First-principles data

Formula  Space group  Theory  Remark  Site magnetic moment (max.) [μB]  Saturation magnetisation μ_0M_s [T]  min(E$_{non}$-FM) − E$_{FM}$ [meV per magnetic atom]
Sm$_3$MnPO$_3$Te  P4/nmm  r²SCAN  4f moments left out  3.65  0.00  -499